Simulation summary

| Compound | Case | Method | Remark | Result |
|---|---|---|---|---|
| t-ZrO2 (space group P42/nmc) co-doped with 12.5% Gd and 6.25% Ce on cation sites plus 3.12% compensating V_O per O site | stress-free, one quasi-random Zr26Gd4Ce2O62 cell | PBEsol | the same calculation in r2SCAN+rVV10 missed its lab check; the tetragonal cell is distorted, and is tetragonal only on average | εr^S (static, mean) 35.9; smallest eigenvalue of the static εr tensor at zero strain change 27.6; intermediate principal low-frequency dielectric constant at constant strain, ionic plus electronic 35.9; maximum principal value of the clamped static dielectric tensor (constant strain) 44.1 |
| nickel-doped tetragonal ZrO2 (space group P42/nmc) with Ni on 3.12% of its cation sites and compensating vacancies on 1.56% of its O sites | stress-free, one quasi-random Zr31NiO63 cell | PBEsol | the same calculation in r2SCAN+rVV10 missed its lab check | εr^S (static, mean) 51.0; smallest eigenvalue of the static εr tensor at zero strain change 20.6; intermediate principal low-frequency dielectric constant at constant strain, ionic plus electronic 62.8; maximum principal value of the clamped static dielectric tensor (constant strain) 69.6 |
| polar Pca2₁ ZrO2 with cation-site fractions of 12.5% Gd and 12.5% Ta | stress-free, one quasi-random Zr24Gd4Ta4O64 cell | r2SCAN | - | εr^S (static, mean) 28.6; clamped static relative permittivity along a (long axis) 22.8; static relative permittivity εr along the b axis at constant strain 31.0; low-frequency dielectric constant along [001], the polar axis, at constant strain 32.0 |
| Pca21-phase ZrO2 doped with 12.5% Gd and 6.25% Ti (cation-site basis) and containing 3.12% compensating O vacancies (O-site basis) | stress-free, one quasi-random Zr26Gd4Ti2O62 cell | HSE06 | the polar phase is strongly distorted | εr^S (static, mean) 26.8; clamped static relative permittivity along a (long axis) 22.6; static relative permittivity εr along the b axis at constant strain 27.9; low-frequency dielectric constant along [001], the polar axis, at constant strain 29.9 |
| tetragonal (P42/nmc) Hf0.5Zr0.5O2 with Ga on 6.25% of the cation sites, Sc on 6.25% of the cation sites and compensating vacancies on 3.12% of the O sites | stress-free, one quasi-random Hf14Zr14Ga2Sc2O62 cell | LDA | the same calculation in r2SCAN+rVV10 missed its lab check | εr^S (static, mean) 30.0; smallest eigenvalue of the static εr tensor at zero strain change 27.3; intermediate principal low-frequency dielectric constant at constant strain, ionic plus electronic 30.6; maximum principal value of the clamped static dielectric tensor (constant strain) 32.2 |
| polar orthorhombic (Pca21) ZrO2 with Ti on 12.5% of the cation sites | (111) film at 0% biaxial strain, one quasi-random Zr28Ti4O64 cell | PBEsol | not checked against measurements | εr^S (static, mean) 32.0; static dielectric constant normal to the film at fixed strain 30.4; ε∞ (mean) 5.77; clamped static relative permittivity along a (long axis) 25.6; static relative permittivity εr along the b axis at constant strain 34.9; low-frequency dielectric constant along [001], the polar axis, at constant strain 35.3 |
| Al-doped rutile TiO2 with 2 Al replacing Ti and 1 O vacancy per 8 formula units | lowest arrangement found, (101) film strained 50% of the way to the lattice of MoO2, space group P1, the ideal rutile cell's axes, single domain at 0 K and fixed strain | r2SCAN+rVV10 with PBEsol's Born charges and ε∞ | this method missed its lab check; the cell is polar, so this may be a frozen ferroelectric's response; undoped rutile TiO2 comes out much too soft | mean static dielectric constant ε0 45.1; static dielectric constant perpendicular to the film 62.0; static dielectric constant ε0 in the a direction 26.9; b-axis static k value 29.1; εc(0) 79.4 |
| La/Al co-doped SrTiO3 perovskite (1 La replacing Sr and 1 Al replacing Ti per 4 f.u.) | lowest arrangement found, (111) film clamped to the lattice of SrRuO3, space group P1, pseudocubic axes a ≤ b ≤ c, single domain at 0 K and fixed strain | r2SCAN+rVV10 with PBEsol's Born charges and ε∞ | this method missed its lab check; functionals disagree on how polar it is; for one orientation of the dopants; the cell is polar, so this may be a frozen ferroelectric's response; omits the quantum motion that keeps real SrTiO3 non-polar | mean static dielectric constant ε0 167; static dielectric constant perpendicular to the film 129; static dielectric constant ε0 in the a direction 151; b-axis static k value 276; εc(0) 75.1 |
| substoichiometric polar Pca2_1 HfO2 with uncompensated oxygen vacancies occupying 1.56% of the O sublattice | (111) film at 0% biaxial strain, Hf32O63 cell | r2SCAN | not checked against measurements | εr^S (static, mean) 21.7; static dielectric constant normal to the film at fixed strain 21.8; ε∞ (mean) 4.87; clamped static relative permittivity along a (long axis) 19.3; static relative permittivity εr along the b axis at constant strain 23.7; low-frequency dielectric constant along [001], the polar axis, at constant strain 22.0 |
| Bi-doped m-ZrO2 (P21/c), 12.5 cat% Bi, with 3.12% compensating O vacancies | stress-free, one quasi-random Zr28Bi4O62 cell | r2SCAN | - | εr^S (static, mean) 22.5; smallest eigenvalue of the static εr tensor at zero strain change 18.7; intermediate principal low-frequency dielectric constant at constant strain, ionic plus electronic 22.9; maximum principal value of the clamped static dielectric tensor (constant strain) 25.8 |
| m-phase HfO2 with P21/c symmetry | clamped to the polar phase's (101) plane at -1% biaxial strain, in its own lowest orientation | LDA | not checked against measurements; the monoclinic phase is strongly distorted; functionals disagree widely | εr^S (static, mean) 31.0; static permittivity normal to the film (at fixed strain, with its long axis at about 45° to the film's normal, its twofold axis in the film's plane and the normal within its acute angle) 24.0; smallest eigenvalue of the static εr tensor at zero strain change 15.8; intermediate principal low-frequency dielectric constant at constant strain, ionic plus electronic 24.2; maximum principal value of the clamped static dielectric tensor (constant strain) 52.9 |
| Er-doped m-ZrO2 (P21/c), 6.25 cat% Er, with 1.56% compensating O vacancies | stress-free, one quasi-random Zr30Er2O63 cell | PBEsol | - | εr^S (static, mean) 20.1; smallest eigenvalue of the static εr tensor at zero strain change 17.0; intermediate principal low-frequency dielectric constant at constant strain, ionic plus electronic 20.8; maximum principal value of the clamped static dielectric tensor (constant strain) 22.6 |